{"formula": "Sb2STe2", "sg": "#160", "case": "nanosheet, 1 layer", "xc": "PBE+D3(BJ)", "remark": "doubtful", "ionization energy [eV]": 5.7}
{"formula": "tetragonal zirconium oxide", "case": "La_Zr, 1 in 8", "xc": "DFT-LDA", "substitution energy [eV]": 3.4}
{"formula": "TiSi", "case": "(010) film, about 8 Å thick, with Ta for the outermost Ti", "xc": "GGA-PBEsol", "density of states within about 0.2 eV of the Fermi level [states/eV per atom]": 0.700}
{"formula": "ilmenite-type ZnTiO3", "sg": "R-3", "case": "neutral Zn vacancy, 40-atom cell", "xc": "AM05", "calculated widest gap near the Fermi level [eV]": 3.100, "calculated gap between filled and empty levels [eV]": 0.000, "observed": "undoped ZnTiO3 (R-3): band gap = 3.06 eV"}
{"formula": "Al4P3As", "sg": "R3m", "xc": "GGA-PBEsol", "bulk modulus [GPa]": 83}
{"formula": "AuAg", "sg": "R-3m", "case": "(10-10) surface, 5.9 Å film", "xc": "GGA-PBE", "mean distance to the nearest neighbour [Å]": 2.844, "distance between the film's outermost nuclei [Å]": 4.906, "shortest distance between two atoms [Å]": 2.819}
{"formula": "HgZnSSe", "sg": "#156", "case": "Cl_Se, 1 in 9", "xc": "GGA-PBEsol", "lattice constant a [Å]": 4.078, "lattice constant c [Å]": 6.759, "mean distance from the doped site to its 4 nearest neighbours [Å]": 2.775, "change in volume per atom [%]": 1.865}
{"formula": "rock-salt rubidium fluoride", "sg": "#225", "xc": "r2SCAN meta-GGA", "lattice constant a [Å]": 5.636, "density [g/cm³]": 3.876, "mean distance to the nearest neighbour [Å]": 2.818, "shortest distance between two atoms [Å]": 2.818, "observed": "a = 5.63 Å (NaCl structure, x-ray diffraction), density = 3.843 g/cm³ (rock salt, 300 K, X-ray density)"}
{"formula": "RbBa3", "sg": "#194", "xc": "DFT-LDA", "volume [Å³/atom]": 58}
{"formula": "ZrCl", "sg": "R-3m", "case": "sheet, 2 layers", "xc": "DFT-LDA", "work function [eV]": 4.1}
{"formula": "MnZnPCl", "sg": "#160", "xc": "MACE-MPA-0+D3(BJ) (machine-learned potential)", "remark": "not the ground state", "lowest optical phonon at the zone centre (negative if imaginary) [cm⁻¹]": 68.67}
{"formula": "willemite-II Si3N4", "sg": "I-43d", "case": "neutral O interstitial, 28-atom cell, N-rich", "xc": "GGA-PBE", "remark": "doubtful: it includes the strain energy of another functional's geometry", "formation energy [eV]": 2.4}
{"formula": "(110) MoReS2Te2 surface", "sg": "#44", "case": "5.1 Å film", "xc": "GGA-PBE", "work function [eV]": 4.6}
{"formula": "Fe2CoNi", "sg": "#123", "xc": "EAM (force field)", "remark": "without LO-TO splitting", "highest zone-center phonon frequency [cm-1]": 278}
{"formula": "In3GaP4", "sg": "#1", "case": "neutral Vac_In (site 2 of 3), 32-atom cell", "xc": "GGA-PBEsol", "mean outward shift of the defect site's first shell of neighbours [Å]": -0.333, "largest shift of a host atom [Å]": 0.437}
{"formula": "bridgmanite (magnesium metasilicate)", "sg": "#62", "case": "neutral Vac_O (3-fold site), 40-atom cell, from the pure elements", "xc": "GGA-PBEsol", "formation energy [eV]": 6.5}
{"formula": "(110) Heusler MnNi2Sn surface", "sg": "#225", "case": "4.2 Å film", "xc": "r2SCAN meta-GGA", "remark": "doubtful: it includes the strain energy of another functional's geometry", "surface energy [J/m2]": 1.3}
{"formula": "Ge3Si3N8", "sg": "#146", "xc": "PBE0@PBE", "calculated widest gap near the Fermi level [eV]": 5.340, "calculated gap between filled and empty levels [eV]": 5.340}
{"formula": "AuHO2", "sg": "#31", "xc": "r2SCAN meta-GGA", "density of states within about 0.4 eV of the Fermi level [states/eV per atom]": 0.376}
{"formula": "ZrSnS2Se2", "sg": "#10", "xc": "PET-OMat-S+D3(BJ) (machine-learned potential)", "shear modulus (Hill average) [GPa]": 20.77, "Young's modulus (Hill average) [GPa]": 52.24, "Poisson's ratio (Hill average)": 0.258}
{"formula": "ScSn2", "sg": "I41/amd", "xc": "DFT-LDA", "density of states within about 0.4 eV of the Fermi level [states/eV per atom]": 0.506}
{"formula": "BaSr4Ta2Nb2O15", "sg": "P3m1", "xc": "GGA-PBE", "mean electron effective mass [m_e]": 0.80}
{"formula": "MoP", "sg": "P3m1", "case": "As substituting for P, 1 in 18", "xc": "GGA-PBE", "lattice constant a [Å]": 3.249, "lattice constant c [Å]": 3.203, "mean distance from the doped site to its 6 nearest neighbours [Å]": 2.517, "change in volume per atom [%]": 0.701}
{"formula": "Ti4TaNb2Al9", "sg": "Pmmm", "case": "neutral Ta-on-Nb antisite (site 1 of 2), 32-atom cell", "xc": "GGA-PBE", "density of states within about 0.4 eV of the Fermi level [states/eV per atom]": 0.602}
{"formula": "SnSSe", "sg": "#156", "xc": "PBE+D3", "volume [Å³/atom]": 25}
{"formula": "C15b HfNi5", "case": "Au_Ni (16-fold site), 1 in 20", "xc": "GGA-PBE", "remark": "doubtful: it includes the strain energy of another functional's geometry", "substitution energy [eV]": -0.5}
{"formula": "(100) PtNi4 surface", "sg": "#12", "case": "10.8 Å film", "xc": "RPBE", "net magnetic moment [μB/atom]": 0.6}
{"formula": "(010) PdNiGe2 surface", "sg": "#11", "case": "5.3 Å film", "xc": "GGA-PBE", "surface energy [J/m2]": 1.1}
{"formula": "(11-20) Hg2Zn3S5 surface", "sg": "#160", "case": "5.9 Å film", "xc": "r2SCAN meta-GGA", "ionization energy [eV]": 6.2}
{"formula": "Hf3S5Te", "case": "Sb_Te in a sheet, 1 in 4", "xc": "GGA-PBE", "lattice constant a [Å]": 6.373, "height between the outermost atoms [Å]": 3.442, "mean distance from the doped site to its 3 nearest neighbours [Å]": 2.962, "change in area per atom [%]": -0.878}
{"formula": "Cs3KLi2La2Cl12", "sg": "#115", "xc": "HSE06@PBE", "remark": "doubtful: the result may have an error that comes from the set-up or the analysis", "calculated band gap [eV]": 8.3}
{"formula": "Ge3Si", "sg": "#160", "case": "Al_Si, 1 in 7", "xc": "PET-OMat-S (machine-learned potential)", "substitution energy [eV]": 0.1}